Computed values

According to LDA, the Mg2Cd3Te5(100) surface (space group Imm2) (film thickness 9.2 Å) has an electron affinity χ of 4.0 eV.
According to LDA, the MgCd3STe3(11-20) surface (space group R3m) (film thickness 4.5 Å) has an electron affinity χ of 3.4 eV.
At the r2SCAN level, the CeIrSb(010) surface (space group Pnma) (film thickness 9.1 Å) shows an electron affinity χ of 3.7 eV.
According to PBEsol, a two-dimensional crystal of CuBiSeTe has an electron affinity χ of 4.6 eV.
According to r2SCAN, the (110) surface of BaSrTe2 (space group P4/mmm) (6.8 Å film) has an electron affinity χ of 2.3 eV.
At the r2SCAN+rVV10 level, the β-RbCrCl3(100) surface (space group C2/m) (film thickness 18.0 Å) (remark: not the ground state) shows an electron affinity χ of 2.9 eV.
According to BLYP, a two-dimensional crystal of GaSe has an electron affinity χ of 3.6 eV.
According to r2SCAN, the Ca2Cu2PAs(11-20) surface (space group P-6m2) (film thickness 6.1 Å) has an electron affinity χ of 3.6 eV.
According to WC, the FeF2(110) surface (space group C2/m) (film thickness 3.7 Å) (remark: not the ground state) has an electron affinity χ of 4.9 eV.
According to PBEsol, the CaTa2O6(010) surface (space group C2/m) (film thickness 3.8 Å) has an electron affinity χ of 3.9 eV.
At the r2SCAN+rVV10 level, neutral Mo_Se (next to 2 Mo and 1 W) in a sheet of WMoVSe6 (27-atom supercell) (remark: doubtful) shows an electron affinity χ of 4.5 eV.
According to PBEsol, a sheet of GaAlSe2 (remark: doubtful) has an electron affinity χ of 3.6 eV.
According to MGGAC, the (010) surface of InGaS2 (space group C2/c) (11.9 Å film) has an electron affinity χ of 5.3 eV.
At the mTASK level, the CaCu2GeSe4(100) surface (space group I-42m) (film thickness 15.2 Å) shows an electron affinity χ of 2.9 eV.
At the r2SCAN+D3(BJ)+SOC level, the (001) surface of Sc2InN3 (space group Pmmn) (9.6 Å film) shows an electron affinity χ of 4.5 eV.
At the LDA level, the (001) surface of AuInTe2 (space group I-42m) (13.8 Å film) shows an electron affinity χ of 4.6 eV.
At the r2SCAN level, the CaSe2O5(001) surface (space group C2/c) (film thickness 8.0 Å) shows an electron affinity χ of 2.5 eV.
According to LDA, a sheet of HfSe2 (space group R-3m) (1 layer) has an electron affinity χ of 5.2 eV.
At the rVV10 level, a two-dimensional crystal of Pt2SSe3 shows an electron affinity χ of 4.5 eV.
At the HISS level, the (11-20) surface of InBP2 (space group R3m) (3.6 Å film) (remark: doubtful: this k-mesh is coarse for a metal) shows an electron affinity χ of 4.1 eV.
According to HSE06, a (111) film of Cs2ThI6 (about 14 Å thick (on the ordered crystal's own axes), with Br for the outermost I) has an electron affinity χ of 2.0 eV.
At the HISS level, the CuPdBiSe3(010) surface (space group P2_12_12_1) (film thickness 7.9 Å) shows an electron affinity χ of 5.0 eV.
At the HSE12 level, the Sr2Cu2CoO2S2(100) surface (space group I4/mmm) (film thickness 7.6 Å) (remark: doubtful) shows an electron affinity χ of 2.5 eV.
At the r2SCAN level, the (11-20) surface of Na2Li2SrP2 (space group R-3m) (6.6 Å film) shows an electron affinity χ of 2.5 eV.
According to r2SCAN, the Pb4S2SeTe(100) surface (space group C2/m) (film thickness 7.0 Å) has an electron affinity χ of 4.7 eV.
According to HSE06, the Mg2AgAlSe4(100) surface (space group I-42m) (film thickness 14.9 Å) has an electron affinity χ of 4.5 eV.
At the r2SCAN+rVV10 level, the Cs2RbMnO4(100) surface (space group Imm2) (film thickness 12.5 Å) shows an electron affinity χ of 1.5 eV.
At the r2SCAN level, the BaAu2Si(110) surface (space group I4_1/amd) (film thickness 3.8 Å) shows an electron affinity χ of 3.2 eV.
At the HSE06+D3 level, a two-dimensional crystal of Sc2O2ClBr (space group Pmm2) (1L) (remark: doubtful) shows an electron affinity χ of 3.3 eV.
According to r2SCAN+rVV10, a sheet of Tl2O (space group R-3m) (4 layers) has an electron affinity χ of 3.8 eV.
At the PBEsol level, the Rb2CuTaSe4(010) surface (space group Fddd) (film thickness 6.9 Å) shows an electron affinity χ of 2.5 eV.
According to r2SCAN, the (11-20) surface of K5AuP2 (space group R-3m) (11.1 Å film) has an electron affinity χ of 1.8 eV.